Calculated properties

| crystal | symmetry | method | phonon-limited resistivity at 300 K along the best direction in r2SCAN, with any correction for spin-orbit coupling [μΩ cm] |
|---|---|---|---|
| Sc₅BSe₄ | #87 | r²SCAN | 26.00 |